Task: estimate the DFT (r2SCAN) result for Os4Si3Ge in R3.
Answer: heat of formation -0.24 eV/atom

Task: estimate the hybrid DFT (HSE06) result for V2B in I4/mcm.
Answer: density of electronic states g(E) within roughly 0.4 eV on either side of the Fermi level 0.411 states/eV per atom and highest Γ-point phonon frequency of the simulation cell 646.8 cm-1

Task: estimate the DFT (LDA) result for CuCd2GaTe4 in I-4.
Answer: bulk modulus K 52 GPa

Q: What does hybrid DFT (HSE06) give for Fe6SnGe in P4/mmm (in the unit cell of Fe6AlGe)?
A: The magnetization M is 2.11 μB/atom.

Task: estimate the DD-r²SCANH result for Ca2Sn3O8 in C2/m (-2% [010] uniaxial strain).
Answer: calculated minimum direct band gap 6.176 eV

Task: estimate the PBEsol+D3(BJ) result for GaAl2As3 in C2221.
Answer: mean atomic volume 22.2 Å³ per atom

Q: What does DFT-PBEsol give for Li2TlAsI6 in R-3 (+1% [0001] uniaxial strain)?
A: The strain energy is 0.146 meV/atom and the applied uniaxial stress (σ > 0 for tension) is 0.130 GPa.

Task: estimate the hybrid DFT (HSE06) result for KRbTiF4Cl2 in Cm.
Answer: Rb–neighbour distance averaged over the 4 closest atoms 2.944 Å and K–neighbour distance averaged over the 4 closest atoms 2.821 Å

Task: estimate the PET-OMat-S+D3(BJ) (machine-learned potential) result for Hf3Se3S2Te in P1.
Answer: bulk modulus K 33 GPa

Q: What does DFT-PBEsol give for AuCa in Cmcm?
A: The lowest zone-centre optic mode frequency (negative when imaginary) is 40.14 cm-1.

Q: What does MACE-MPA-0+D3(BJ) (machine-learned potential) give for In2SeS in Cm (+2% strain along [010], no Poisson relaxation)?
A: The strain energy is 2.447 meV/atom and the applied uniaxial stress (σ > 0 for tension) is 1.541 GPa.

Task: estimate the DFT (r2SCAN) result for SrPd2In in R-3m.
Answer: heat of formation -0.70 eV/atom